Computed values

At the r2SCAN level, Al3AcEuO7 in P21, no. 4 shows a magnetisation μ0M of 0.49 T.
At the r2SCAN level, Zn6MoTi in P4/mmm, no. 123 shows an ε2^inter(0.5 eV) of 22, an ε2^inter(0.75 eV) of 23, an ε2^inter(1 eV) of 23, an ε2^inter(1.25 eV) of 19, an ε2^inter(1.5 eV) of 20 and an ε2^inter(2 eV) of 13.
According to r2SCAN, Fe4ZnC in C2/c has an avg. Bader vol. (Fe) of 11.1 Å3, an avg. Bader vol. (Zn) of 12.9 Å3 and an avg. Bader vol. (C) of 8.8 Å3.
According to HSE06, GaScO3 in Pnma, no. 62 has a computed direct band gap of 6.22 eV and a bandgap calculated with spin–orbit coupling (SOC) of 6.22 eV.
At the r2SCAN shifted to the HSE06 gap level, HfZnF6 in Fm-3m, no. 225 shows a long-wavelength index of refraction of 1.43, a high-frequency dielectric constant of 2.03, a refractive index at 589 nm of 1.43, a V-number of 88, a threshold energy for direct absorption of 1 per micrometer of 9.19 eV and a computed absorption threshold measured from the band-gap energy of 0.55 eV.
According to r2SCAN+U, BaFe2O4 in P6322 has an E_above_hull of 31 meV atom⁻¹ and a ρ_calc of 4.56 g/cm^3. As measured, BaFe2O4 (hexagonal, P63/mmc) has a density of 4.78 g/cm³ (298 K, X-ray).
At the r2SCAN+rVV10 level, Cs4Y3UTe8 in R-3m shows a mean net atomic charge of Cs from Bader analysis of 0.75 e, a mean net atomic charge of Y from Bader analysis of 1.89 e, a mean net atomic charge of U from Bader analysis of 1.72 e and a mean net atomic charge of Te from Bader analysis of -1.30 e.
At the r2SCAN+rVV10 level, GaTeF in Pm, no. 6 shows a bulk modulus B0 of 27 GPa.